DFT results

alpha-Sn, +4.5% biaxial strain in the (001) plane, other dimensions held
functional: r2SCAN meta-GGA
average nearest-neighbor distance: 2.930 Å
shortest Sn nearest-neighbour distance: 2.930 Å
longest Sn–X distance (X = first-shell neighbor): 2.930 Å

3C-CSi in #216, -3.6% biaxial strain in the (001) plane, other dimensions held
functional: PBEsol+D3(BJ)
calculated E_gap: 0.99 eV
observed: unstrained CSi (3C, F-43m): band gap 2.4 eV (indirect)